First-principles data

Calculations on Ca4TcN5 in I4, No. 79 with r²SCAN yield an effective mass of electrons of 2.70 mₑ.
With r2SCAN+rVV10, we obtain for ZrNAt in Pmmn, No. 59 an effective mass of electrons of 0.45 mₑ.
With r²SCAN, we obtain for Pb2SmAl3O8 in Pn-3m, No. 224 an effective mass of electrons of 0.79 mₑ.
Calculations on monoclinic LiVO3 in C2/c with r²SCAN yield an effective mass of electrons of 6.30 mₑ.
With r2SCAN+U, we obtain for ZnVSi2O6 in C2/c an effective mass of electrons of 0.50 mₑ.
With r²SCAN, we obtain for CaHfO3 in Imma, No. 74 an effective mass of electrons of 0.68 mₑ.
With r2SCAN+rVV10, we obtain for CsCdNpSe3 in Cmcm an effective mass of electrons of 1.90 mₑ.
Calculations on CsRb2KCl4 in P2/m, No. 10 with r2SCAN+rVV10 yield an effective mass of electrons of 0.44 mₑ.
Calculations on Cs2I4O11 in P21/c with r²SCAN yield an effective mass of electrons of 2.40 mₑ.
With r2SCAN+rVV10, we obtain for AlTe in R-3m, No. 166 an effective mass of electrons of 0.42 mₑ.
Calculations on Tl3MoO3F3 in R3, No. 146 with r²SCAN yield an effective mass of electrons of 3.10 mₑ.
With r2SCAN+rVV10, we obtain for ferrielectric CuInP2S6 an effective mass of electrons of 0.36 mₑ.
With r2SCAN+rVV10, we obtain for AgBi3Te5 in C2/m, No. 12 an effective mass of electrons of 0.29 mₑ.
Calculations on CaAuF5 in P-1, No. 2 with r²SCAN yield an effective mass of electrons of 7.30 mₑ.
With r²SCAN, we obtain for CsSmP4O12 in P21/c an effective mass of electrons of 0.59 mₑ.
Calculations on RbCaInCl4 in I4mm, No. 107 with r2SCAN+rVV10 yield an effective mass of electrons of 0.96 mₑ.
With r2SCAN+U, we obtain for spinel MgCo2O4 an effective mass of electrons of 1.00 mₑ.
With r²SCAN, we obtain for Li8Ta2O9 in P-1 an effective mass of electrons of 1.40 mₑ.
Calculations on NaCuGa2Se4 in I-4, No. 82 with r²SCAN yield an effective mass of electrons of 0.16 mₑ.
With r2SCAN+U+rVV10, we obtain for LiFe2I2Br6 in P-1, No. 2 an effective mass of electrons of 1.70 mₑ.
Calculations on Rb4CaPu3O12 in Im-3m with r²SCAN yield an effective mass of electrons of 3.30 mₑ.
Calculations on Cs2KTiBr6 in Immm, No. 71 with r2SCAN+U+rVV10 yield an effective mass of electrons of 3.70 mₑ.
With r²SCAN, we obtain for MgCd2(PO4)2 in P-1 an effective mass of electrons of 0.45 mₑ.
With r2SCAN+rVV10, we obtain for Cs2TlSb in P21/m, No. 11 an effective mass of electrons of 0.92 mₑ.